Lu₃RuGa₂Zn₃ in P-62m, No. 189, lattice parameters set to Sc₃RuGa₂Zn₃ values; DFT (LDA); DOS within ~0.2 eV of E_F 0.845 states/eV per atom
TaMoSi in P-62m, No. 189; DFT-PBEsol; DOS within ~0.2 eV of E_F 0.354 states/eV per atom
MnFe₅Tl₄ in P4/mmm, No. 123; WC; DOS within ~0.2 eV of E_F 1.025 states/eV per atom; spin polarisation near the Fermi level -43.64 %; maximum spin magnetic moment on a single atom 2.351 μB
In₂AgAu₃Sn₃ in P3m1, No. 156; DFT (LDA) (remark: doubtful); DOS within ~0.2 eV of E_F 0.307 states/eV per atom
Ti₂MoGe₂Si₄ in C222, No. 21, -1.5% equibiaxial strain in (100); DFT (r2SCAN); DOS within ~0.2 eV of E_F 0.265 states/eV per atom; energy relative to the unstrained structure 8.929 meV/atom; average in-plane normal stress (+ tensile, − compressive) -6.800 GPa
Mn₆BGe₂ in P-62m, No. 189, ε = +1.5% along [11-20], all other strain components zero; DFT (r2SCAN); DOS within ~0.2 eV of E_F 0.465 states/eV per atom; spin polarisation near the Fermi level -41.87 %; maximum spin magnetic moment on a single atom 3.410 μB; energy relative to the unstrained structure 2.021 meV/atom; σ (uniaxial, tension positive) 3.329 GPa
NbSn₂Te₃SSe₂ in Cm, No. 8; optB86b-vdW; DOS within ~0.2 eV of E_F 0.333 states/eV per atom
MoRh₈ in I4/mmm, No. 139, -1% equibiaxial strain in (001); AM05; DOS within ~0.2 eV of E_F 1.016 states/eV per atom
hexagonal ditungsten trinitride, under uniaxial strain of +3.6% in the [0001] direction; optB86b-vdW; DOS within ~0.2 eV of E_F 0.402 states/eV per atom; energy relative to the unstrained structure 2.679 meV/atom; σ (uniaxial, tension positive) 2.162 GPa
TiNiGe in P-62m, No. 189, +1.6% equibiaxial strain in (10-10); DFT-PBEsol; DOS within ~0.2 eV of E_F 0.703 states/eV per atom; energy relative to the unstrained structure 5.797 meV/atom; average in-plane normal stress (+ tensile, − compressive) 4.291 GPa
Sc₂MnCuSi₄ in Amm2, No. 38, lattice parameters set to Sc₂MnCuGa₄ values; DFT-PBEsol; DOS within ~0.2 eV of E_F 0.486 states/eV per atom; spin polarisation near the Fermi level -2.24 %; maximum spin magnetic moment on a single atom 0.662 μB
Y₂Ni₃ZnGe₄ in P-4m2, No. 115, 16 GPa; DFT-PBEsol; DOS within ~0.2 eV of E_F 0.316 states/eV per atom
CaLaIr4As4 in P4/mmm; DFT (r2SCAN); DOS within ~0.2 eV of E_F 0.458 states/eV per atom
B2 VRu in Pm-3m, No. 221, 8 GPa; MS-PBEl; DOS within ~0.2 eV of E_F 1.505 states/eV per atom; average v_F 3.343 10⁵ m/s
PdPtSi₂ in P4mm, No. 99, under uniaxial strain of -0.5% in the [100] direction; hybrid DFT (HSE06); DOS within ~0.2 eV of E_F 0.132 states/eV per atom; energy relative to the unstrained structure 0.026 meV/atom; σ (uniaxial, tension positive) -0.238 GPa
AsS in P63/mmc, at 4.5 GPa; HSE06+D3(BJ); DOS within ~0.2 eV of E_F 0.367 states/eV per atom
ZrTeSe₂ in Pm, No. 6, lattice parameters set to ZrTeS₂ values; DFT (LDA); DOS within ~0.2 eV of E_F 0.209 states/eV per atom
Ba3SiBr2 in Immm, on the lattice of Ba3SiCl2; DFT-PBEsol; DOS within ~0.2 eV of E_F 0.436 states/eV per atom
Pb₂Sn₂MgS₅ in R3m, No. 160, 4 GPa; DFT (r2SCAN); DOS within ~0.2 eV of E_F 0.023 states/eV per atom
RhCo₅Ir₃ in Imm2, No. 44; EV93; DOS within ~0.2 eV of E_F 1.558 states/eV per atom; spin polarisation near the Fermi level -0.60 %; maximum spin magnetic moment on a single atom 1.473 μB
Ta₃Nb₂Ni in Cmmm, No. 65, lattice parameters set to Ta₃V₂Ni values; SCAN+rVV10; DOS within ~0.2 eV of E_F 0.758 states/eV per atom
CoPdGeSi3 in R3m, on the lattice of CoNiGeSi3; HSE12+SOC; DOS within ~0.2 eV of E_F 0.139 states/eV per atom
SrNbS₃ in Pm-3m, No. 221; DFT (r2SCAN); DOS within ~0.2 eV of E_F 0.275 states/eV per atom
titanium ditelluride (TiTe₂) in P6₃mc, No. 186; DFT (LDA); DOS within ~0.2 eV of E_F 0.523 states/eV per atom